1. PdPtSbBi [P3m1]: MACE-MPA-0 (machine-learned potential) shear modulus (Hill average) 26.54 GPa, Young's modulus (Hill average) 73.29 GPa, elastic constant C11 136.5 GPa, elastic constant C12 92.39 GPa, elastic constant C13 75.37 GPa, elastic constant C33 163.4 GPa